DFT results

Within r²SCAN, Ca2Ir3Si5 in C2/c is found to have a bulk modulus of 153 GPa.
Within r²SCAN, Y3Pt4Ge13 in Cc is found to have a volume of 18.5 Å³/atom.
MgV3O4F4 in Pm was studied in r²SCAN+U shifted to the HSE06 gap, where its refractive index at long wavelengths equals 2.05, its electronic permittivity equals 4.21, its refractive index at 589 nm equals 2.23, its birefringence at long wavelengths equals 0.258, its birefringence at 589 nm equals 0.709 and its onset of direct absorption at 1 per μm equals 1.83 eV.
Within r²SCAN, Sr2Pd5Si4 in Cmce is found to have a states at the Fermi level of 0.37 per eV per atom.
Within HSE06, Ba3CaIrO6 in R-3c is found to have a calculated least direct gap of 1.41 eV.
Within r²SCAN, V11Ru in Immm is found to have a plasma frequency of 5.88 eV, a rms Fermi velocity of 3.72 ×10⁵ m/s, a resistivity times mean free path of 5.73 ×10⁻¹⁶ Ω m², a lowest plasma frequency of 5.03 eV, a highest plasma frequency of 6.67 eV and a resistivity times mean free path along best axis of 4.57 ×10⁻¹⁶ Ω m².
VCr2 in Cmcm was studied in r²SCAN+SOC, where its orbital moments (spins along a, V) equals -0.016 μB and its orbital moments (spins along b, V) equals -0.018 μB.
AuZn2Ga in P21/m was studied in r²SCAN, where its nearest neighbours (Zn–Zn) equals 2.55 Å and its nearest neighbours (Au–Ga) equals 2.63 Å.
BeInVF6 in P1 was studied in r²SCAN+U+rVV10, where its energy above hull equals 71 meV/atom and its density equals 3.67 g/cm³.
Within r²SCAN, La2Zn7In in P-4m2 is found to have a mean Bader basin volume (La) of 23.4 Å³, a mean Bader basin volume (Zn) of 18.7 Å³ and a mean Bader basin volume (In) of 23.8 Å³.
Nd2ZnMnO6 in C2/m was studied in r²SCAN+U shifted to the HSE06 gap, where its refractive index at long wavelengths equals 2.28, its electronic permittivity equals 5.20, its refractive index at 589 nm equals 2.37, its birefringence at long wavelengths equals 0.056, its birefringence at 589 nm equals 0.060 and its Abbe number equals 18.
NbPt12Al3 in P4/mmm was studied in r²SCAN, where its resistivity times mean free path along worst axis equals 28.4 ×10⁻¹⁶ Ω m².
Within r²SCAN, LaY4P5 in Immm is found to have an energy of formation of -1.84 eV/atom.
C14H13NO3S in P-1 was studied in r²SCAN+rVV10, where its distance to the next valence band equals 0.07 eV.
LiMnAlH6 in P21/c was studied in r²SCAN, where its distance to the next valence band of its spin equals 0.00 eV.
Co3PaO6 in P-1 was studied in r²SCAN+U, where its nearest neighbours (Co–O) equals 1.83 Å and its nearest neighbours (Pa–O) equals 2.10 Å.